Crystal  Space group  Functional  Remark  Energy of mixing from AuAg4Sn and AuPd4Sn in the Amm2 structure [meV/atom]
Au-Ag-Pd-Sn compound Au2Ag7PdSn2  #8  GGA-PBEsol  doubtful  -20.24